Task: estimate the PET-OMat-S (machine-learned potential) result for an Al-on-Sn substitution in C7 Sn1 in P-43m (1 of 4 replaced).
Answer: ΔE<sub>sub</sub> -3.98 eV

Task: estimate the PBE result for TaNbN2 in Imm2.
Answer: formation energy per atom -1.14 eV per atom

Q: What does PBEsol give for a (010)-oriented Pt2 S1 Se2 Te1 surface in Cm (t<sub>film</sub> = 7.6 Å)?
A: The N(E) within ~0.2 eV of E<sub>F</sub> is 0.570 states/eV per atom.

Q: What does LDA give for a neutral Ge self-interstitial in Ge1 Si2 Sn1 in Pmm2 (32-atom supercell, elemental reference states)?
A: The defect formation energy is 3.07 eV.

Q: What does r²SCAN+rVV10 give for a Hg-on-Ga substitution in Ga1 In1 O4 Zn1 in R3m (1 of 4 replaced) (remark: doubtful)?
A: The M<sub>tot</sub> per cell is 0.997 μ_B.

Q: What does PBEsol give for a (11-20)-oriented C1 Nb1 Ta1 surface in P3m1 (t<sub>film</sub> = 7.8 Å)?
A: The N(E) within ~0.2 eV of E<sub>F</sub> is 0.642 states/eV per atom.

Q: What does PBEsol give for a (100)-oriented Ag1 La1 O1 S1 surface in P4/nmm (t<sub>film</sub> = 8.2 Å)?
A: The IP is 4.00 eV.

Q: What does r²SCAN give for a neutral Mo-on-W antisite (site 1 of 2) in W3MoSi8 in Cmmm (36-atom cell, from the pure elements)?
A: The defect formation energy is -0.48 eV.

Task: estimate the PBE result for a P-on-Se substitution in a sheet of Hf1 Se2 (7.14% P-doped, at an in-plane biaxial strain of -0.8%) (remark: doubtful).
Answer: M<sub>tot</sub> per cell 0.000 μ_B and largest local magnetic moment (spin contribution) 0.000 μ_B

Q: What does r²SCAN+D3(BJ)-ATM give for a P-on-Se substitution in S5 Se1 Sn2 Zr1 in P3m1 (1 of 4 replaced) (remark: doubtful: the moment doesn't fit the electron count, so bands are partly filled on this k-mesh)?
A: The M<sub>tot</sub> per cell is 0.778 μ_B and the largest local magnetic moment (spin contribution) is 0.243 μ_B.

Task: estimate the PBEsol result for a (110)-oriented theta-Al<sub>2</sub>O<sub>3</sub> surface in C2/m (t<sub>film</sub> = 8.5 Å).
Answer: nearest-neighbor distance averaged over all atoms 1.767 angstrom, geometric slab thickness excluding atomic radii 7.839 angstrom and separation of the closest pair of atoms 1.726 angstrom

Q: What does r²SCAN give for Al1 La3 O6 in Cmc2<sub>1</sub>?
A: The formation energy per atom is -3.70 eV per atom.